Computed values

La2PdCu4Ga3 in P-4m2 by r²SCAN → Re(ε) at 633 nm -8.8, imaginary part of the dielectric function at 633 nm 15
Sr4Pd2Ag3 in C2/m by r²SCAN → Re(ε) at 633 nm -7.4, imaginary part of the dielectric function at 633 nm 8.5
Nb2Mn in I4/mmm by r²SCAN → Re(ε) at 633 nm 3.3, imaginary part of the dielectric function at 633 nm 43
Ag4Se2S in C2/m by r²SCAN → Re(ε) at 633 nm 9.7, imaginary part of the dielectric function at 633 nm 6.3
Ba3CuGa4 in Pmmn by r²SCAN → Re(ε) at 633 nm 2.2, imaginary part of the dielectric function at 633 nm 17
Ba2Pt4CuIn3 in P-4m2 by r²SCAN → Re(ε) at 633 nm -5.5, imaginary part of the dielectric function at 633 nm 12
ScZrGa2 in Amm2 by r²SCAN → Re(ε) at 633 nm 0.35, imaginary part of the dielectric function at 633 nm 15
SrZn6Si2 in P4/mmm by r²SCAN → Re(ε) at 633 nm -6.8, imaginary part of the dielectric function at 633 nm 29